At the r²SCAN+rVV10 level, Lu2 Sr1 Te4 (space group No. 12) shows a density of 6.42 g/cm³, an energy above competing phases of 17 meV/atom and a cohesive energy of 4.70 eV/atom.
At the r2SCAN level, N2 Pa1 (space group No. 12) shows a density of 10.85 g/cm³, an energy above competing phases of 41 meV/atom and a cohesive energy of 7.00 eV/atom.
According to r²SCAN+rVV10, I6 In1 Rb1 Sn1 (space group No. 74) has a density of 3.85 g/cm³, an energy above competing phases of 165 meV/atom and a cohesive energy of 2.43 eV/atom.
At the r2SCAN level, Al1 Fe2 W1 (space group No. 225) shows a density of 10.50 g/cm³, a cohesive energy of 5.33 eV/atom and a states at Fermi level of 0.36 per eV per atom.
At the PBE+U level, C2 Cr1 O7 Rb3 (space group No. 65) shows a density of 3.59 g/cm³.
According to r2SCAN, B2 Ge1 Mo2 (space group No. 63) has a density of 7.88 g/cm³, an energy above competing phases of 140 meV/atom, a cohesive energy of 5.78 eV/atom and a states at Fermi level of 0.30 per eV per atom.
According to r²SCAN+rVV10, Ir2 O1 Se2 (space group No. 60) has a density of 12.04 g/cm³ and a cohesive energy of 5.05 eV/atom.
According to r2SCAN, In1 Li1 Mn1 S3 (space group No. 160) has a density of 3.84 g/cm³, an energy above competing phases of 38 meV/atom and a cohesive energy of 3.77 eV/atom.
At the r²SCAN+rVV10 level, Al1 Au1 Te2 (space group No. 72) shows a density of 6.80 g/cm³ and a cohesive energy of 3.48 eV/atom.
At the r²SCAN+rVV10 level, Eu1 H2 Lu1 O4 (space group No. 11) shows a density of 7.47 g/cm³, an energy above competing phases of 7 meV/atom and a cohesive energy of 5.55 eV/atom.
According to r2SCAN, diaspore (aluminum oxyhydroxide) has a density of 3.40 g/cm³, an energy above competing phases of -22 meV/atom and a cohesive energy of 5.39 eV/atom. As measured, it has a density of 3.44 g/cm³ (diaspore, printed as specific gravity).
At the r2SCAN level, YCoNi2 (space group R-3m) shows a density of 7.67 g/cm³, an energy above competing phases of 55 meV/atom, a cohesive energy of 4.77 eV/atom and a states at Fermi level of 0.85 per eV per atom.
According to PBE, half-Heusler YNiBi (space group F-43m) has a density of 8.65 g/cm³ and a cohesive energy of 4.52 eV/atom.
According to r2SCAN, Ba1 Cu1 F1 Se1 (space group No. 129) has a density of 6.07 g/cm³, an energy above competing phases of -26 meV/atom and a cohesive energy of 4.59 eV/atom.
At the PBE level, Ta5Os2B4 (space group Immm) shows a density of 15.99 g/cm³, an energy above competing phases of 28 meV/atom, a cohesive energy of 8.13 eV/atom and a states at Fermi level of 0.46 per eV per atom.
According to PBE, chromium(II) sulfide (space group No. 57) has a density of 4.59 g/cm³, an energy above competing phases of 103 meV/atom, a cohesive energy of 4.11 eV/atom and a states at Fermi level of 0.63 per eV per atom. Experimentally, CrS (monoclinic, C2/c) has a density of 4.14 g/cm³. Experimentally, CrS (phase not stated) has a cohesive energy of 824 kJ/mol (heats of formation).